{"compound": "PtIn6Ga2O8", "space_group": "Fm-3m", "system": "holes", "method": "r2SCAN + SOC", "remark": "The undoped crystal's own electrons and holes change the coefficient by 10 μV/K or more up to 10¹⁸ per cm³ at 600 K and up to 10¹⁹ at 900 K, and the second set's often at heavier doping and lower temperature too. Those values, of which some even have their sign reversed, hang on the gap, and on giving electrons and holes the same relaxation time. r2SCAN usually makes a gap too narrow. HSE06 gives these bands a gap of 1.47 eV; The holes are so heavy that they may hop rather than move in bands, which the calculation assumes", "Seebeck coefficient at 600 K and a carrier concentration of 1e+18 cm⁻³ [uV/K]": 779, "Seebeck coefficient at 600 K and a carrier concentration of 1e+19 cm⁻³ [uV/K]": 614, "Seebeck coefficient at 600 K and a carrier concentration of 1e+20 cm⁻³ [uV/K]": 415, "Seebeck coefficient at 600 K and a carrier concentration of 1e+21 cm⁻³ [uV/K]": 212}